Computed values

Crystal  Symmetry  Case  Functional  Remark  Result
gaseous (CH3)2NCH2CHCH2  -  -  ωB97M-V//ωB97X-D3(BJ)  not checked against measurements  IE_ad 7.66 eV
amorphous InGaZnO_x (In/Ga/Zn molar ratio 4/2/3)  -  O atom (bonded to 2 In and 2 Zn; 3.14 Å from the defect) at an O vacancy holding two H (charge 0; as two H on metals; the missing O was bonded to 3 In; nearest metals In at 1.9 Å, In at 2.2 Å, In at 2.3 Å, Zn at 2.9 Å and Zn at 3.2 Å)  LAK on r2SCAN geometries  such values missed their lab check; a learned potential made the glass  ¹⁷O quadrupolar coupling constant C_Q 1.77 MHz
clean In$_{2}$O$_{3}$(111) slab with the bixbyite structure  -  ligand transfer O* + SF4 → O-SF3* + F*, which hands F to a top In atom (originally bonded to 5 O), surface unit cell of 1.78 nm²  r2SCAN+rVV10  not checked against measurements; a lower path may exist; the ligand ends on another atom  forward activation barrier starting from the adsorbed reactant 0.10 eV; apparent activation barrier relative to the separated reactants -0.95 eV; highest overall barrier between any state and a later state on the energy profile 0.10 eV
MoOCl$_{2}$ on (110)-oriented tetragonal MoSi$_{2}$ with a mixed Mo/Si terminating layer  -  -  optB88-vdW//rev-vdW-DF2  the same calculation in rev-vdW-DF2 missed its lab check  chemisorption or physisorption energy (negative if bound) -4.56 eV; E$_{f}$ (vs. Mo(s), HCl(g), H$_{2}$O(g), H$_{2}$(g)) -3.79 eV
gaseous AsO(OH)2⁺  -  singlet, cation of: dihydroxooxoarsenic  ωB97X-D3(BJ)  -  Hirshfeld charge on As 0.95 e; Hirshfeld charge of the lone O atom attached to the central As atom -0.21 e; net Hirshfeld charge per coordinated OH group 0.13 e
protonation of adsorbed acac by CH$_{3}$OH* to form Hacac* and CH$_{3}$O* on Mo(321)  -  Hacac: acetylacetone (enol), acac: acetylacetonate  harmonic transition-state theory on optB88-vdW//rev-vdW-DF2  the same calculation in rev-vdW-DF2 missed its lab check on barriers  base-10 logarithm of the per-site forward rate constant in s⁻¹ at 200 °C and unit coverages 9.2; base-10 logarithm of the per-site forward rate constant in s⁻¹ at 300 °C and unit coverages 9.8; base-10 logarithm of the per-site forward rate constant in s⁻¹ at 400 °C and unit coverages 10.2; common logarithm of the rate constant of the back reaction in s⁻¹ per site, at 300 °C and unit coverages 4.9
gaseous ZnCl2(AsH3)  -  name: (arsine)dichlorozinc  binary-encounter-Bethe (BEB) theory on Hartree-Fock orbitals with an ωB97M-V threshold  not checked against measurements  electron-impact TICS at 12 eV 0.275 Å²; electron-impact TICS at 15 eV 2.01 Å²; electron-impact TICS at 20 eV 5.41 Å²; electron-impact TICS at 30 eV 9.72 Å²; electron-impact TICS at 50 eV 13.1 Å²; electron-impact TICS at 70 eV 13.7 Å²
perovskite CaTiO$_{3}$ supercell of 8 formula units with 2 O replaced by N and another 1 O removed  -  lowest-energy configuration found, zero stress, space group P1, pseudocubic axes with a ≤ b ≤ c  PBEsol on r2SCAN+rVV10 geometries  this method missed its lab check  clamped-ion permittivity ε$_{∞}$,a 6.17; high-frequency dielectric constant along b 6.42; optical-frequency dielectric constant for E ∥ c 6.19
COS adsorbed on Si(100)-(2×1), with one OH and one H on each dimer, and every OH on the same side of the row  -  coverage 0.85 per nm², intact  ωB97M-V//r2SCAN+rVV10  not checked against measurements; at best metastable, as a reacted form is lower in r2SCAN+rVV10  E$_{slab}$+ads − E$_{slab}$ − E$_{ads}$,free -0.28 eV
Ta2N  P-31m  Co on N's site, the lowest of the inequivalent sites, rich limits set by the pure elements or spontaneous vacancies, ignoring other compounds  PBEsol on r2SCAN geometries  not checked against measurements  Co impurity formation energy in the Ta-rich limit, referenced to bulk Co 2.61 eV; Co impurity formation energy in the N-rich limit, referenced to bulk Co 5.78 eV
monoclinic ordered Hf$_{0.5}$Zr$_{0.5}$O$_{2}$  Pc  diffusion of interstitial Fe, an ordered alloy, path: the lowest for long-range travel along one line, charge 0  DFT-r2SCAN  a rival form or path lies close; the supercell may bias an open shell's anisotropy; not checked against measurements  lowest principal component of the activation elastic dipole tensor, transition state minus the orientation average of the ground state (positive if the crystal expands) -5.4 eV; intermediate principal value of the saddle-point elastic dipole tensor relative to the orientation-averaged ground state (positive = expansive) -0.2 eV; max. principal value of the migration dipole tensor, transition state minus orientational average of the ground state (> 0 for expansion) 13.6 eV
GaAs  -  Cl incorporated on the As sublattice, 1E20 defects/cc, defect charge +2, free-carrier scattering off  r2SCAN + T-matrix and Boltzmann transport  this method missed its lab check on dopants that give free carriers; the defect's scattering is probably a little low; rough, as a distortion around the defect is nearly unstable  average phonon-defect scattering rate at 0.5 THz 0.18 ns⁻¹; average phonon-defect scattering rate at 1 THz 4.8 ns⁻¹; average phonon-defect scattering rate at 1.5 THz 120 ns⁻¹; average phonon-defect scattering rate at 2 THz 39 ns⁻¹; average phonon-defect scattering rate at 3 THz 78 ns⁻¹; average phonon-defect scattering rate at 4 THz 140 ns⁻¹
wurtzite AlN co-doped with Zn (8.33% of cation sites) and Si (8.33% of cation sites)  -  (0001) film, in-plane biaxial strain -3%, a single quasi-random Al$_{40}$Zn$_{4}$Si$_{4}$N$_{48}$ configuration  r2SCAN+rVV10  this method missed its lab check  ε$_{∞}$ perpendicular to c 4.27; extraordinary component of the high-frequency dielectric tensor, E ∥ c 4.57
AlAs  -  As vacancy, 1E20 defects/cc, defect charge +1, free-carrier scattering off  HSE06 (partly with r2SCAN force constants) + T-matrix and Boltzmann transport  the same calculation in r2SCAN missed its lab check on dopants that give free carriers; the defect's scattering is probably a little low; a lower structure may have been missed; this charge state may not be the stable one; rough, as an atom is too loosely held to be harmonic  200 K lattice thermal conductivity 23.8 W/m·K; 400 K lattice thermal conductivity 17.5 W/m·K; 600 K lattice thermal conductivity 14.0 W/m·K
chlorinated monoclinic HfO2(-111), with 2.3 terminal Cl and 6.9 bridging Cl per nm²  -  surface Hf atom (bonded to 5 O and 2 Cl; 2.3 Å below the surface's top heavy atom; one of 3 alike)  HSE06 ΔSCF on r2SCAN+rVV10 geometries  its lab check passed, but had no case like this; less sure for a transition metal in a compound  Hf 4f7/2 core-level shift with respect to the substrate line -0.37 eV
Zr2Cd  I4/mmm  r2SCAN structure  r2SCAN + SOC + Boltzmann transport with a constant mean free path  not checked against measurements  transverse orbital magnetoresistance Δρ/ρ at Bλ = 100 T nm (averaged over three axes) 1.4 %; transverse orbital magnetoresistance Δρ/ρ at Bλ = 1000 T nm (averaged over three axes) 55 %; relative resistivity change from orbital motion in a longitudinal magnetic field, averaged over three axes at Bℓ = 100 T nm 0.70 %; relative resistivity change from orbital motion in a longitudinal magnetic field, averaged over three axes at Bℓ = 1000 T nm 17 %